Calculated properties

formula & case & functional & remark & shortest bond from adsorbate Ni to surface Si [Å] & shortest bond from adsorbate Ni to surface Ni [Å] & longest Ni-C bond length within the adsorbate [Å] & longest C-C bond length within the adsorbate [Å] \\
\hline
NiCp adsorbed on Ni/Si-terminated NiSi(111) precovered with 10.4 O per nm² & lateral cell area: 1.16 nm² & rev-vdW-DF2 & the layer has a lower arrangement that the search missed; the search may have missed a lower arrangement of the layer; may include a further rebuilding of the surface & 2.24 & 2.55 & 2.26 & 1.45 \\